{"formula": "BaNaO4V", "sg": "P3", "xc": "r2SCANh", "computed E_g [eV]": 5.38}
{"formula": "Te2SO7", "sg": "Pmn21", "xc": "HSE06", "computed E_g [eV]": 4.61}
{"formula": "Sr2TmNbO6", "sg": "Imm2", "xc": "GW (G0W0 from r2SCAN)", "remark": "4f levels left out", "computed E_g [eV]": 5.12}
{"formula": "RbGdPdO3", "sg": "C2/m", "xc": "r2SCAN", "computed E_g [eV]": 0.95}
{"formula": "CsPF6", "sg": "Pa-3", "xc": "DD-r2SCANH with spin-orbit coupling", "computed E_g [eV]": 14.58}
{"formula": "Ba2KNb3O10", "sg": "I4mm", "xc": "HSE06", "computed E_g [eV]": 2.02}
{"formula": "LiNi2O2F", "sg": "P4/nmm", "xc": "r2SCAN+U", "computed E_g [eV]": 3.49}
{"formula": "AgCdF5", "sg": "C2/c", "case": "non-spin-polarized", "xc": "r2SCAN", "computed E_g [eV]": 1.12}